## YSeF in P21/m, P substituting for Se (site 4 of 4), 1 in 16
HSE06 hybrid DFT results
net spin moment of the cell: 1 μB
largest spin moment on one atom: 0.562 μB

## trigonal Ba3Mn2WO9 in P-3m1, trigonal, neutral V_O center (next to 1 Mn and 1 W), 30-atom cell
r2SCAN meta-GGA results
remark: doubtful: the moment doesn't fit the electron count, so bands are partly filled on this k-mesh
net spin moment of the cell: 16.24 μB
largest spin moment on one atom: 3.727 μB

## cubic TiCu5 in F-43m, cubic, Mn_Ti center, 1 in 4
DFT (PBEsol) results
remark: doubtful
net spin moment of the cell: 3.788 μB

## K2TeS3 in P21/c, Sb substituting for Te, 1 in 4
r2SCAN meta-GGA results
net spin moment of the cell: 1.002 μB
largest spin moment on one atom: 0.160 μB

## rhombohedral BiCrF6 in R-3, rhombohedral, neutral Bi_Cr center, 32-atom cell
r²SCAN+rVV10 results
net spin moment of the cell: 9 μB
largest spin moment on one atom: 2.533 μB

## Fr2AgSbCl6 in Fm-3m, neutral H interstitial, 30-atom cell
r2SCAN meta-GGA results
net spin moment of the cell: 1 μB

## hexagonal Ni2Mo3O8 in P6_3mc, hexagonal, Sb_Ni center (6-fold site), 1 in 4
r2SCAN meta-GGA results
net spin moment of the cell: 5 μB

## orthorhombic ZnSiO3 in Ibam, orthorhombic, Bi_Si center, 1 in 8
r2SCAN meta-GGA results
net spin moment of the cell: 1 μB
largest spin moment on one atom: 0.221 μB

## rhombohedral FeCuO3 in R-3, rhombohedral, neutral Cu_Fe center, 40-atom cell
r2SCAN meta-GGA results
remark: not the ground state; doubtful
net spin moment of the cell: 19 μB

## Zn2SiO4-II, In_Si center, 1 in 4
DFT (PBEsol) results
net spin moment of the cell: 0.999 μB
largest spin moment on one atom: 0.116 μB

## gamma-InSe, Pt_In center (site 2 of 2), 1 in 14
GAM results
net spin moment of the cell: 1 μB
largest spin moment on one atom: 0.385 μB

## trigonal MgZn3S4 in P3m1, trigonal, Cl_S center (site 7 of 8), 1 in 24
HSE06 hybrid DFT results
remark: doubtful
net spin moment of the cell: 0.500 μB
largest spin moment on one atom: 0.009 μB

## Ag2FeGeSe4 in Pmn21, neutral Ge interstitial, 32-atom cell
TM results
net spin moment of the cell: 0.086 μB
largest spin moment on one atom: 3.095 μB

## monoclinic Ga3SiCN3 in Pm, monoclinic, neutral V_C center, 32-atom cell
DFT (PBEsol) results
net spin moment of the cell: 1.998 μB
largest spin moment on one atom: 0.095 μB

## SbTe in P-3m1, Ta substituting for Sb (site 1 of 3), 1 in 18
rev-vdW-DF2 results
remark: doubtful: the moment doesn't fit the electron count, so bands are partly filled on this k-mesh
net spin moment of the cell: 1.886 μB
largest spin moment on one atom: 0.876 μB

## triclinic BaV2P4O14 in P-1, triclinic, Sn_V center, 1 in 4
DFT (PBEsol) results
net spin moment of the cell: 7 μB
largest spin moment on one atom: 1.862 μB

## tetragonal Cr2InS4 in I4_1/amd, tetragonal, Mo_Cr center, 1 in 8
HSE06 hybrid DFT results
net spin moment of the cell: 25.25 μB
largest spin moment on one atom: 3.210 μB

## orthorhombic ZnSiN2, In_Si center, 1 in 8
r²SCAN+rVV10 results
net spin moment of the cell: 1 μB
largest spin moment on one atom: 0.148 μB

## tetragonal Ga2S3 in I4_1md, tetragonal, Ge_Ga center, 6.25% Ge
r2SCAN meta-GGA results
net spin moment of the cell: 1 μB
largest spin moment on one atom: 0.198 μB

## trigonal K3Nb2BiO9 in P-3m1, trigonal, N_O center (next to 2 Nb), 1 in 18
vdW-DF-cx results
net spin moment of the cell: 1 μB
largest spin moment on one atom: 0.720 μB

## PtN2 in Pa-3, Mo substituting for Pt, 1 in 16
r2SCAN meta-GGA results
remark: doubtful: the moment doesn't fit the electron count, so bands are partly filled on this k-mesh
net spin moment of the cell: 2.464 μB
largest spin moment on one atom: 1.623 μB

## tetragonal LiOH in P4/nmm, tetragonal, neutral V_H center, 24-atom cell
N12 results
net spin moment of the cell: 1 μB
largest spin moment on one atom: 0.730 μB

## tetragonal ScGeTaO6 in P4_2nm, tetragonal, Pb_Sc center, 1 in 4
r2SCAN meta-GGA results
remark: doubtful
net spin moment of the cell: 0.500 μB
largest spin moment on one atom: 0.103 μB

## Cs3TeO4F in P-43m, neutral Te vacancy, 36-atom cell
DFT (PBEsol) results
net spin moment of the cell: 6 μB
largest spin moment on one atom: 1.379 μB

## MgVO3 in Cmcm, Ti substituting for V, 1 in 6
DFT-LDA results
net spin moment of the cell: 5 μB
largest spin moment on one atom: 1.107 μB

## hexagonal Mg3N2 in P6_3/mmc, hexagonal, C_N center (5-fold site), 1 in 28
rev-vdW-DF2 results
net spin moment of the cell: 1.004 μB
largest spin moment on one atom: 0.314 μB

## trigonal In8Te3Se4S in P3m1, trigonal, Br_Se center (site 3 of 4), 1 in 12
r²SCAN+D3(BJ)-ATM results
remark: doubtful: the moment doesn't fit the electron count, so bands are partly filled on this k-mesh
net spin moment of the cell: 0.627 μB
largest spin moment on one atom: 0.037 μB

## α-GeTe in R3m, rhombohedral, Fe_Ge center, 3.7% Fe
r2SCAN meta-GGA results
remark: doubtful: the moment doesn't fit the electron count, so bands are partly filled on this k-mesh
net spin moment of the cell: 3.567 μB
largest spin moment on one atom: 3.306 μB

## CaC2-type BaO2, Si_O center, 1 in 16
TM results
net spin moment of the cell: 2 μB
largest spin moment on one atom: 0.391 μB

## chalcopyrite AgAlSe2 in I-42d, tetragonal, Pb_Al center, 1 in 10
r2SCAN meta-GGA results
net spin moment of the cell: 1 μB
largest spin moment on one atom: 0.123 μB

## orthorhombic Ti2Cr2GaS8 in Imm2, orthorhombic, neutral V_Ti center, 26-atom cell
r²SCAN+rVV10 results
net spin moment of the cell: 9.976 μB
largest spin moment on one atom: 2.801 μB

## CsTlBr2 in R-3m, neutral Tl interstitial, 28-atom cell
DFT (PBEsol) results
net spin moment of the cell: 1 μB
largest spin moment on one atom: 0.159 μB